Calculated properties

* amorphous InGaZnO$_{4}$ cooled from the melt at 3 K/ps, O atom (of a hydroxyl; neighbours Zn at 1.99 Å (which has 5 O), Zn at 2.00 Å (4 O), In at 2.24 Å (7 O); H at 0.984 Å; 0.98 Å from the defect) at interstitial H (charge -1; as a hydroxyl; nearest metals Ga at 2.4 Å, Zn at 2.5 Å, Zn at 2.6 Å, In at 2.7 Å and In at 2.8 Å): HSE06 ΔSCF on r²SCAN geometries (remark: a learned potential made the glass; metals trap two of the electrons, and in HSE06 such forms are almost never as stable as charge +1; includes a lasting rearrangement of the glass; without the cell's charged background, about 0.2 eV higher per unit of positive charge) core-level O 1s binding-energy shift (relative to its element's mean in the defect-free film) 1.02 eV
* amorphous In-Ga-Zn oxide (In:Ga:Zn = 3:1:2), O atom (neighbours Ga at 1.95 Å (which has 5 O), In at 2.05 Å (5 O), In at 2.15 Å (6 O), In at 2.35 Å (4 O); 2.9 Å from the defect) at an O vacancy (charge 0; the missing O was bonded to 3 In and 1 Zn; nearest metals Zn at 1.6 Å, In at 1.9 Å, In at 2.5 Å, In at 2.9 Å and In at 3.1 Å): LAK ΔSCF on r²SCAN geometries (remark: not checked against measurements; a learned potential made the glass; it may ionize in a larger cell) core-level O 1s binding-energy shift (relative to its element's mean in the defect-free film) -0.01 eV
* hydroxylated alpha-phase Al$_{2}$O$_{3}$ (0001) with 15.3 × 10¹⁴ bridging OH groups per cm², O atom (in Cl3HMoO; bonded to H and Mo; accepting an H bond from O) of the adsorbed product of the step O-MoCl4* + H2O → O-MoCl3(OH)* + HCl (earlier: MoCl5 binds at O-H and loses Cl as HCl), coverage 0.73 per nm²: HSE06 ΔSCF on r²SCAN+rVV10 geometries (remark: not checked against measurements; the product may have lower forms) core-level O 1s binding-energy shift (relative to O bonded to 2 H in gaseous H2O) -4.22 eV
* non-crystalline SiO$_{2}$ carrying 4.1 OH per nm² of surface, O atom (in C4H11O3Si; bonded to H and Si; donating an H bond to O) of the adsorbed product of the step O-Si(OEt)3* + H2O → O-Si(OH)(OEt)2* + EtOH (earlier: Si(OEt)4 binds at O-H and loses OEt as EtOH), coverage 0.69 per nm²: HSE06 ΔSCF on r²SCAN+rVV10 geometries (remark: not checked against measurements; one small patch, and a learned potential made the glass; the surface is metastable, as it has a lower form; the product may have lower forms) core-level O 1s binding-energy shift (relative to O bonded to 2 H in gaseous H2O) -1.94 eV
* amorphous multicomponent oxide with In, Ga and Zn cations in a mole ratio of 2:2:1, O atom (neighbours Ga at 1.93 Å (which has 6 O), In at 2.14 Å (6 O), In at 2.17 Å (5 O), In at 2.27 Å (6 O); 2.45 Å from the defect) at interstitial H (charge -1; as H on metal; nearest metals Zn at 1.9 Å, In at 1.9 Å, In at 2.1 Å, In at 3.2 Å and In at 3.3 Å): LAK ΔSCF on r²SCAN geometries (remark: not checked against measurements; a learned potential made the glass; usually not the lowest form at this charge; without the cell's charged background, about 0.2 eV higher per unit of positive charge) core-level O 1s binding-energy shift (relative to its element's mean in the defect-free film) -0.51 eV
* bare cubic TaN(100), distorted, O atom (in OH; bonded to H, and to Ta of the surface; donating an H bond to O; one of 2 alike) of reacted H2O2 (split into 2 × OH (on Ta)), coverage 0.65 per nm²: PBEsol ΔSCF on r²SCAN+rVV10 geometries (remark: not checked against measurements; the thin slab distorts; the surface is metastable, as it has a lower form; the slab is probably too thin, so it may be 0.4 eV off; other products may be lower) core-level O 1s binding-energy shift (relative to O bonded to H and O in gaseous H2O2, after adding the adsorbate-free surface's work function) -6.50 eV
* amorphous Ga-Zn-O with Ga:Zn = 1:1, O atom (neighbours Ga at 1.88 Å (which has 4 O), Ga at 1.91 Å (4 O), Zn at 2.13 Å (4 O), Zn at 2.28 Å (4 O); 2.75 Å from the defect) at interstitial H (charge -1; as H on metal; nearest metals Zn at 1.6 Å, Ga at 2.6 Å, Zn at 2.6 Å, Zn at 3.0 Å and Ga at 3.1 Å): r²SCAN ΔSCF (remark: not checked against measurements; a learned potential made the glass; usually not the lowest form at this charge; without the cell's charged background, about 0.2 eV higher per unit of positive charge) core-level O 1s binding-energy shift (relative to its element's mean in the defect-free film) -0.15 eV
* amorphous HfO2 on amorphous SiO2, O atom (bonded to 3 Hf at 2.08 to 2.13 Å; 2.1 Å from the defect's centre; 5.2 Å into the amorphous HfO2 from the interface) at an O vacancy (charge +2; 5.5 Å into the amorphous HfO2 from the interface) in a stack: HSE06 ΔSCF (remark: atoms' shifts narrowly missed their lab check; one small model of the interface) core-level O 1s binding-energy shift (relative to the mean line inside the amorphous HfO2 without the defect) 0.43 eV